Computed values

We ran DFT (PBEsol) on Al8C3Si3 [Cm] (+3% biaxial strain in the (001) plane) and found that its theoretical band gap is 0.00 eV.
When barium titanium oxide [Pm-3m] (lattice fixed to that of SrTiO3) is calculated with GW (G₀W₀@PBE), the theoretical band gap is 3.21 eV. Experimentally, unstrained BaTiO3 (Pm-3m) has a band gap of 3.41 eV (thermal gap from high-temperature equilibrium conductivity (above 600 C), conductivity minimum vs PO2).
We ran GW (G₀W₀@PBE) on hafnium monocarbide [P63mc] and found that its theoretical band gap is 1.08 eV.
When ZnCdSeTe [R3m] is calculated with HSE06+D3(BJ), the theoretical band gap is 0.76 eV.
We ran rVV10 on GaBNP [Amm2] (lattice fixed to that of AlBNP) and found that its theoretical band gap is 0.00 eV.
When Ge2SeTe [Cm] is calculated with PBE0@PBE, the theoretical band gap is 1.32 eV.
We ran LDA+U on VPbO3 [P4mm] (FM state) and found that its theoretical band gap is 1.46 eV.
We ran DFT-LDA on Sn2ZnS2Se [Cm] and found that its theoretical band gap is 0.18 eV.
We ran PBE0 on AsGaS2Te [Imm2] (lattice fixed to that of SbGaS2Te) and found that its theoretical band gap is 1.10 eV.
We ran HSE03 on 2H-CuInO2 [P63/mmc] and found that its theoretical band gap is 1.41 eV.
When CoCaSi2O6 pyroxene (non-spin-polarized) is calculated with LAK (remark: doubtful), the theoretical band gap is 0.00 eV.
We ran DFT (PBEsol) on Pd3Cd3As2 [Pm] (on the lattice of Pd3Cd3Sb2) and found that its theoretical band gap is 0.00 eV.
We ran DFT-LDA on Al5InN6 [P3m1] and found that its theoretical band gap is 1.60 eV.
When Ti2ZrHfO8 [Pm] (-1.5% axial strain in the [010] direction) is calculated with DFT (PBEsol), the theoretical band gap is 2.81 eV.
When an atomically thin sheet of PtPbSe4 is calculated with HSE06 hybrid DFT, the theoretical band gap is 0.49 eV.
We ran r2SCAN meta-GGA on an atomically thin sheet of Ga5InTe5Se (both in-plane lattice constants changed by +0.75%) and found that its theoretical band gap is 1.58 eV.